Calculated properties

monoclinic Sb₆Te₃Se (Pm)
functional: SG4
enthalpy of formation: -0.07 eV/atom

chalcopyrite-type SnZnSb₂
functional: PET-OMat-S (machine-learned potential)
enthalpy of formation: -0.05 eV/atom

cubic MoW₂Ta (F4̄3m)
functional: rev-vdW-DF2
remark: doubtful: it includes the strain energy of another functional's geometry
enthalpy of formation: -0.12 eV/atom

W3TaMo2Al2 (Pmm2)
functional: MS1
enthalpy of formation: -0.16 eV/atom